DFT results

Crystal & System & Method & Remark & Distance from the Sb solute to the nearest Co atom [Å] & Distance from the Sb solute to the nearest Ti atom [Å] & Distance from the Sb solute to the nearest Si atom [Å] & q_Bader of the Sb solute [e] & Voronoi volume of the Sb solute [Å3] \\
\hline
Sb on an interfacial Si site (coincidence interface, Si-terminated CoSi2(111) / Ti(0001)) & most stable site, 1 solute atom per 0.86 nm² of interface area, commensurate at 7:12 surface cells, rotation 10.9°, ε(Ti) = -2.2% and -2.2% & r2SCAN & an idealized interface, with no sites tried inside the Ti; the partner has distorted; the host has moments that may be an artifact; the interface was relaxed in a higher electronic state & 2.46 & 2.66 & 3.00 & -0.77 & 15.6 \\